hexagonal Mo₅Ge₃ in P6₃/mcm by OFR2 => spin moment of Mo 0.00 μB